r2SCAN+rVV10//rev-vdW-DF2 gives the reaction Ni(CH2CHCH2)Cp(g) + SiH3N(CH3)2(g) → NiSi(s) + 8/5 CpH(g) + CH3NCH2(g) + 11/5 H2(g) (remark: this method missed its lab check, putting depositions too far uphill) a ΔEel for the reaction of 0.40 eV, a free energy change of the reaction at 200 °C, 1 bar of each gas of -1.54 eV, a free energy change of the reaction at 300 °C, 1 bar of each gas of -1.89 eV and a free energy change of the reaction at 400 °C, 1 bar of each gas of -2.23 eV.
RPBE//rev-vdW-DF2 predicts that the formation of solid rhodium from RhH(PF3)4(g) and 2 O2(g) with release of 4 POF3(g) and 1/2 H2(g) (remark: this method missed its lab check, putting depositions too far uphill) has a ΔEel for the reaction of -8.74 eV, a free energy change of the reaction at 200 °C, 1 bar of each gas of -9.50 eV, a free energy change of the reaction at 300 °C, 1 bar of each gas of -9.65 eV and a free energy change of the reaction at 400 °C, 1 bar of each gas of -9.79 eV.